| Crystal | Space group | System | Method | Remark | Result | experiment |
|---|---|---|---|---|---|---|
| ordered AlAs₀.₅Sb₀.₅ | R3m, no. 160 | (11-20) face, film thickness 6.3 Å | PBE | - | ionization energy 5.07 eV | - |
| SnS₂ | I4₁/amd, no. 141 | - | r2SCAN | - | lattice constant a 7.380 Å; lattice constant c 10.43 Å | - |
| Ga₂AlPAs₂ | I-4m2, no. 119 | (100) face, film thickness 4.0 Å | PBE | doubtful: it includes the strain energy of another functional's geometry | surface energy 0.52 J/m2 | - |
| Ga2AlAsSb2 | I-4m2 | (100) surface, 8.0 Å film | PBEsol | - | work function 4.48 eV | - |
| In₂GaSb₂As | Imm2, no. 44 | (100) face, film thickness 8.8 Å | PBE | doubtful: it includes the strain energy of another functional's geometry | surface energy 0.34 J/m2 | - |
| ordered W₀.₅Mo₀.₅S₁.₅Se₀.₅ | R3m, no. 160 | bromine substituting for selenium (BrSe), (0001) biaxial strain ε_∥ = -1.5% (ordered-cell indexing), 1 of 4 sublattice sites | rSCAN | doubtful: it includes the strain energy of another functional's geometry | substitution energy 1.45 eV | - |
| Ti₂TaAl₃ | Pmmm, no. 47 | - | MACE-MPA-0 (machine-learned potential) | - | lowest optical phonon at the zone centre (negative if imaginary) 67.02 cm⁻¹ | - |
| Hf₂CH | R-3m, no. 166 | (11-20) face, film thickness 4.9 Å | PBEsol | - | work function 3.45 eV | - |
| LiH₂N | C2, no. 5 | neutral lithium vacancy defect (VLi) (4-fold site), supercell size: 32 atoms, reference: pure elements | LDA | doubtful: it includes the strain energy of another functional's geometry | defect formation energy 3.94 eV | - |
| hcp Zn | P63/mmc | - | PBEsol | - | density of states within about 0.4 eV of the Fermi level 0.208 states/eV per atom; Drude plasma energy (mean over directions) 9.307 eV; Drude plasma energy (in the basal plane) 8.622 eV; Drude plasma energy (along c) 10.54 eV; resistivity times mean free path, ρλ (mean over directions) 9.005 10⁻¹⁶ Ω m²; resistivity times mean free path, ρλ (in the basal plane) 10.10 10⁻¹⁶ Ω m² | plasma energy 10 eV |
| CrSi2-type TaGe₂ | - | (0001) face, film thickness 11.4 Å | rSCAN | - | density of states within about 0.2 eV of the Fermi level 0.565 states/eV per atom | - |
| HfZrO4 | P21/m | neutral Hf vacancy, 24-atom cell | PBEsol | - | net spin moment of the cell 4 μB | - |
| ordered Hf₀.₅Ti₀.₅Si₀.₅Ge₀.₅ | P1, no. 1 | - | PBEsol | - | density of states within about 0.4 eV of the Fermi level 0.398 states/eV per atom | - |
| FeSbAs | Pmn21 | (100) surface, 7.5 Å film | PBEsol | doubtful | theoretical band gap 0.00 eV | - |
| rocksalt MgTe | - | (110) face, film thickness 8.4 Å | PET-OMAD-S (machine-learned potential) | - | surface energy 0.50 J/m2 | - |
| ScGaO₃ | R3c, no. 161 | tin substituting for gallium (SnGa), 1/8 substitution | PBE | - | lattice constant a 5.275 Å; lattice constant c 14.19 Å; mean distance from the doped site to its 6 nearest neighbours 2.220 Å; change in volume per atom 3.371 % | - |
| PtAgCu₃ | R3m, no. 160 | - | r2SCAN | - | density of states within about 0.2 eV of the Fermi level 0.326 states/eV per atom | - |
| TaMo3S4Se4 | P3m1 | neutral Se vacancy (site 1 of 4), 36-atom cell | optB88-vdW | - | density of states within about 0.4 eV of the Fermi level 0.243 states/eV per atom | - |
| cubic BP | - | (110) face, film thickness 11.2 Å | r2SCAN+D3(BJ) | - | ionization energy 5.74 eV | - |
| PtPdSi | P-62m | (10-10) surface, 16.8 Å film | PET-OMat-S (machine-learned potential) | - | surface energy 1.50 J/m2 | - |
| ordered In₀.₅Ga₀.₅Se₀.₇₅Te₀.₂₅ | P3m1, no. 156 | - | MACE-MPA-0+D3(BJ) (machine-learned potential) | - | energy of formation -0.46 eV/atom | - |
| Hf4ZrN5 | I4/m | Cl substituting for N (next to 5 Hf and 1 Zr), 6.67% Cl | PBEsol | - | density of states within about 0.4 eV of the Fermi level 0.326 states/eV per atom | - |
| ordered Hf₀.₅Zr₀.₅SSe | Cm, no. 8 | - | PBEsol | - | theoretical band gap 0.37 eV | - |
| HfO₂ | P-3m1, no. 164 | sheet, 2 layers thick | HSE06@PBE | - | theoretical band gap 6.55 eV | bulk HfO2 (phase not stated): band gap 5.9 eV |